With r²SCAN, we obtain for Zr<sub>4</sub>GaGe [P4/mcc, No. 124] a nearest neighbours (Ga–Ga) of 2.71 Å, a nearest neighbours (Ge–Ge) of 2.71 Å and a nearest neighbours (Zr–Ge) of 2.87 Å.